formula, space group, system, theory, remark, E_surf [J m-2], expt.
distrontium nitride (Sr2N), "R-3m, #166", "(11-20) surface, 7.6 Å film", DFT (PBE), doubtful: it includes the strain energy of another functional's geometry, 0.55, -
stishovite (silicon(IV) oxide), -, "(110) surface, 11.9 Å film", DFT (LDA), doubtful: it includes the strain energy of another functional's geometry, 1.58, "SiO2 (amorphous): mean surface energy 0.259 J/m² (296 K, surface in air, HF solution calorimetry)"
KI, Fm-3m, "(001) surface, 17.5 Å film", DFT (PBE), -, 0.08, "surface energy 0.139 J/m² ((001) face, extrapolated to 0 K, cleavage or contact angle)"
Cd5STe4, R3m, "(11-20) surface, 9.2 Å film", Stillinger-Weber (force field), -, 0.59, -